DFT (r2SCAN) gives rhombohedral GaIn₆Sb₇ (R3) a heat of formation of -0.24 eV per atom.
TM gives hexagonal AsFeTi (P6̄2m) (remark: doubtful) a heat of formation of -0.36 eV per atom.